RPBE ΔSCF on r2SCAN+rVV10 geometries run on pristine ruthenium (0001) substrate, surface Ru atom (bonded to H and 9 Ru, and to N of the adsorbate; 0.1 Å above the adsorbate-free surface's top heavy atom) beside the adsorbed product of the step NH2* → NH* + H* (earlier: NH2 is adsorbed alone), adsorbed at an areal density of 0.99/nm² (remark: the product may have lower forms) finished: Ru 3d5/2 core-level binding energy relative to EF (calibrated against one experimental peak) = 279.93 eV, ruthenium 3d5/2 core-electron binding energy shift (ΔCEBE) from the same level in the substrate = -0.07 eV